Task: estimate the N12 result for VMnAs (P4/nmm, #129).
Answer: electronic DOS in a window of about ±0.4 eV centered on the Fermi energy 0.771 states/eV per atom and maximum local spin moment 0.896 Bohr magnetons

Q: What does r²SCAN-L give for TiMo3Si2C6 (P3m1, #156)?
A: The V/N is 12.0 Å^3/atom.

Q: What does GGA-PBEsol give for SrMg2Se3 (Immm, #71)?
A: The mh* (harmonic average over directions) is 0.349 mₑ, the Hill-averaged shear modulus GH is 28.98 GPa, the E_Hill is 73.96 GPa, the Voigt-Reuss-Hill Poisson ratio ν_VRH is 0.276 and the longitudinal acoustic velocity (polycrystalline average) is 4.622 km/s.

Task: estimate the GGA-PBEsol result for ordered Sn0.25Si0.75 (Imm2, #44) (+1.6% strain applied along the [001] axis).
Answer: lowest zone-center optical phonon frequency (negative if imaginary) 41.79 cm⁻¹